{"compound": "ordered In₀.₅Al₀.₅BN₂", "space_group": "I4̄2m", "method": "WC", "remark": "doubtful: it includes the strain energy of another functional's geometry", "E_form [eV per atom]": -0.52}